## FeNiAs [Pm]
DFT (r2SCAN) results
enthalpy of formation: -0.13 eV/atom

## CsSc6Te8 [P-3]
DFT (r2SCAN) results
density: 5.14 g cm⁻³
decomposition energy (negative if stable): 1 meV atom⁻¹
E_coh per atom: 4.31 eV/atom
total DOS at the Fermi energy: 0.48 per eV per atom

## Ba3Ca2Ge3 [Cmcm], (130) surface
DFT (r2SCAN) results
γ_surf: 0.52 J/m²

## RbGaO2 [Pbca]
DFT (r2SCAN) results
density: 4.80 g cm⁻³
decomposition energy (negative if stable): -84 meV atom⁻¹
E_coh per atom: 4.33 eV/atom